Computed values

| Formula | Symmetry | System | Method | ΔE<sub>f</sub> [eV] |
|---|---|---|---|---|
| La<sub>2</sub>Ag<sub>2</sub>O<sub>5</sub> | C2/m | neutral V<sub>La</sub> center, La-rich regime | r2SCAN meta-GGA | 10.71 |
| AgNbO(SeO3)2 | Cmcm | neutral Nb vacancy, Nb-rich | r²SCAN+rVV10 | 12.49 |